EuIn$_2$As$_2$ in #194 by r2SCAN0 → θ$_D$ 260 K
LaNi12B6 in Cmc21 by HSE06 → θ$_D$ 537 K
chalcopyrite cadmium germanium arsenide by HSE06+D3 → θ$_D$ 276 K [experiment: Debye temperature = 257 K (chalcopyrite, 4.2 K, from elastic constants)]
zirconium silicon sulfide in #129 by r2SCAN0 → θ$_D$ 589 K